Simulation summary

r2SCAN meta-GGA run on MoRu2Al6 in Fmmm, -1% biaxial strain in the (001) plane finished: average DOS within approximately ±0.2 eV of the Fermi level = 0.643 states/eV per atom, strain energy per atom = 2.886 meV atom⁻¹, mean in-plane normal stress in the tension-positive convention = -3.218 GPa
HSE06 hybrid DFT run on InGeBi in Cm finished: average DOS within approximately ±0.2 eV of the Fermi level = 0.382 states/eV per atom
DFT (PBEsol) run on Cu2Pd6B in Fm-3m, +3% biaxial strain in (001), no Poisson relaxation finished: average DOS within approximately ±0.2 eV of the Fermi level = 0.623 states/eV per atom, mean in-plane normal stress in the tension-positive convention = 9.689 GPa
r2SCAN+rVV10 run on TiSnS3Te in P3m1 finished: average DOS within approximately ±0.2 eV of the Fermi level = 0.514 states/eV per atom
r2SCAN meta-GGA run on Nb2Ni in Fmmm finished: average DOS within approximately ±0.2 eV of the Fermi level = 0.785 states/eV per atom, avg. Fermi velocity vF = 4.465 10⁵ m/s, Hill-averaged shear modulus GH = 64.12 GPa, polycrystalline Young's modulus (Hill) = 173.0 GPa, Poisson's ratio from the Hill-averaged bulk and shear moduli = 0.349, speed of sound (longitudinal, polycrystalline) = 5.610 km s⁻¹
r2SCAN+rVV10 run on SiBiTe3 in P21/m (remark: doubtful) finished: average DOS within approximately ±0.2 eV of the Fermi level = 0.317 states/eV per atom
revTPSS run on TiZrHf2Si4 in Pm finished: average DOS within approximately ±0.2 eV of the Fermi level = 0.264 states/eV per atom
revTPSS run on Cd2SnSe3 in P-3m1 finished: average DOS within approximately ±0.2 eV of the Fermi level = 0.093 states/eV per atom
DFT (PBEsol) run on Au in P6/mmm finished: average DOS within approximately ±0.2 eV of the Fermi level = 0.268 states/eV per atom, avg. Fermi velocity vF = 14.42 10⁵ m/s
SCAN run on ZnCoMn2C in P4/mmm finished: average DOS within approximately ±0.2 eV of the Fermi level = 0.455 states/eV per atom, electron spin polarization in an energy window around EF = -19.98 %, largest atomic spin magnetic moment = 3.326 μB
DFT (PBEsol) run on CdSr2GeN in P21/m finished: average DOS within approximately ±0.2 eV of the Fermi level = 0.452 states/eV per atom
DFT (PBEsol) run on TaPd2In in P4/mmm finished: average DOS within approximately ±0.2 eV of the Fermi level = 0.760 states/eV per atom, avg. Fermi velocity vF = 3.367 10⁵ m/s